| formula | case | functional | remark | result |
|---|---|---|---|---|
| reactant complex of the gas-phase protolysis Pt(CH3)(cod)(OH) + H2O → Pt(cod)(OH)2 + CH4 | singlet; cod: 1,5-cyclooctadiene | ωB97X-D3(BJ) | - | ΔS with respect to the free reactants at 298 K and 1 bar -118.7 J/(mol K); Σq_Hirshfeld (atoms of reactant 1) 0.10 e |
| pre-reactive complex in the gas-phase oxidative addition of SiH$_{2}$Cl$_{2}$ to Rh(Me-amd)(CO) giving RhH(Me-amd)(SiHCl$_{2}$)(CO) | singlet; Me-amd: N,N'-dimethylacetamidinate | ωB97X-D3(BJ) | - | ΔS with respect to the free reactants at 298 K and 1 bar -174.5 J/(mol K); Rh···Cl separation in the additional bonding contact between the reactants 2.39 Å; Mayer bond order of the additional Rh–Cl bond between the two reactants 0.47; Σq_Hirshfeld (atoms of reactant 1) 0.09 e |
| product complex of the gas-phase abstraction MoH2(EtCp)2 + O → MoH(EtCp)2 + OH | spin multiplicity 3 | ωB97X-D3(BJ) | - | ΔS with respect to the free reactants at 298 K and 1 bar -101.0 J/(mol K); Mo···O separation in the additional bonding contact between the reactants 1.96 Å; Mayer bond order of the additional Mo–O bond between the two reactants 0.97; Σq_Hirshfeld (atoms of reactant 1) 0.38 e; fragment spin population of reactant 1 1.92 |
| intermediate in the gas-phase ligand-exchange reaction Ta(CH3O)5 + AlCl3 → Ta(CH3O)4Cl + Al(CH3O)Cl2 | singlet, with both the old and the new bonds | ωB97X-D3(BJ) | - | ΔS with respect to the free reactants at 298 K and 1 bar -189.4 J/(mol K); Σq_Hirshfeld (atoms of reactant 1) 0.16 e |
| product complex of the gas-phase protolysis Sc(Me-amd)Cp2 + HCl → Sc(Me-amd)CpCl + CpH | singlet; Me-amd: N,N'-dimethylacetamidinate | ωB97X-D3(BJ) | - | ΔS with respect to the free reactants at 298 K and 1 bar -137.1 J/(mol K); Σq_Hirshfeld (atoms of reactant 1) 0.26 e |
| the reactant complex of the gas-phase ligand exchange MoHCp(CO)3 + AlCl3 → MoCpCl(CO)3 + AlHCl2 | singlet | ωB97X-D3(BJ) | - | ΔS with respect to the free reactants at 298 K and 1 bar -165.5 J/(mol K); Mo···Al separation in the additional bonding contact between the reactants 3.20 Å; Mayer bond order of the additional Mo–Al bond between the two reactants 0.21; Σq_Hirshfeld (atoms of reactant 1) 0.35 e |
| encounter complex in the gas-phase protolytic reaction of Zr(OH)$_{2}$F$_{2}$ with H$_{2}$O yielding Zr(OH)$_{3}$F and HF | S = 0 | ωB97X-D3(BJ) | - | ΔS with respect to the free reactants at 298 K and 1 bar -140.3 J/(mol K); Σq_Hirshfeld (atoms of reactant 1) -0.20 e |
| product complex of the vapor-phase ligand redistribution ReCl$_{5}$ + AlI$_{3}$ → ReCl$_{4}$I + AlClI$_{2}$ | spin multiplicity 3 | ωB97X-D3(BJ) | - | ΔS with respect to the free reactants at 298 K and 1 bar -176.3 J/(mol K); Cl···Al separation in the additional bonding contact between the reactants 2.24 Å; Mayer bond order of the additional Cl–Al bond between the two reactants 0.73; Σq_Hirshfeld (atoms of reactant 1) 0.06 e; fragment spin population of reactant 1 1.74 |
| the product complex of the gas-phase protolysis Pt(CH3O)F5 + CH3OH → Pt(CH3O)2F4 + HF | triplet | ωB97X-D3(BJ) | a species has a lower, rearranged form | ΔS with respect to the free reactants at 298 K and 1 bar -150.4 J/(mol K) |
| product complex of the vapor-phase ligand redistribution MoBr$_{4}$ + Al(CH$_{3}$)$_{3}$ → Mo(CH$_{3}$)Br$_{3}$ + Al(CH$_{3}$)$_{2}$Br | spin multiplicity 3 | ωB97X-D3(BJ) | - | ΔS with respect to the free reactants at 298 K and 1 bar -163.3 J/(mol K); Br···Al separation in the additional bonding contact between the reactants 2.49 Å; Mayer bond order of the additional Br–Al bond between the two reactants 0.49; Σq_Hirshfeld (atoms of reactant 1) 0.02 e; fragment spin population of reactant 1 1.96 |
| the reactant complex of the gas-phase abstraction Ru(CH2CHCHCH2)(PhEt) + O → Ru(cyclo[C(CH2CH2)CHCHCHCHCH])(CH2CHCHCH2) + OH | triplet; PhEt: ethylbenzene | ωB97X-D3(BJ) | - | ΔS with respect to the free reactants at 298 K and 1 bar -92.6 J/(mol K); Ru···O separation in the additional bonding contact between the reactants 1.72 Å; Mayer bond order of the additional Ru–O bond between the two reactants 1.62; Σq_Hirshfeld (atoms of reactant 1) 0.41 e; fragment spin population of reactant 1 1.48 |
| pre-reaction complex of the gas-phase ligand exchange WH$_{3}$Cl$_{3}$ + AlH$_{3}$ → WH$_{4}$Cl$_{2}$ + AlH$_{2}$Cl | S = 0 | ωB97X-D3(BJ) | - | ΔS with respect to the free reactants at 298 K and 1 bar -143.1 J/(mol K); W···Al separation in the additional bonding contact between the reactants 2.74 Å; Mayer bond order of the additional W–Al bond between the two reactants 0.46; H···Al separation in the additional bonding contact between the reactants 1.80 Å; Mayer bond order of the additional H–Al bond between the two reactants 0.29; Σq_Hirshfeld (atoms of reactant 1) -0.05 e |
| reactant complex of the gas-phase ligand exchange AlH(CH3)2 + Si(CH3)3(N(CH3)2) → Al(N(CH3)2)(CH3)2 + SiH(CH3)3 | S = 0 | ωB97X-D3(BJ) | - | ΔS with respect to the free reactants at 298 K and 1 bar -212.7 J/(mol K); Σq_Hirshfeld (atoms of reactant 1) -0.32 e |
| product complex of the gas-phase ligand exchange MoH2Cp2 + SiCl4 → MoHCp2Cl + SiHCl3 | S = 0 | ωB97X-D3(BJ) | - | ΔS with respect to the free reactants at 298 K and 1 bar -140.3 J/(mol K); Σq_Hirshfeld (atoms of reactant 1) 0.32 e |